DFT results

formula & space group & system & theory & result \\
\hline
Pb5SSe4 & Immm & +3.6% uniaxial strain along [001] & PBE & total energy per atom referenced to zero strain 6.402 meV atom⁻¹; uniaxial stress (tension positive) 1.955 GPa \\
Ga2Al2SnO8 & C2/m & -1% biaxial strain in the (001) plane & PBEsol & total energy per atom referenced to zero strain 2.352 meV atom⁻¹; half-trace of the in-plane stress tensor (compression negative) -3.081 GPa \\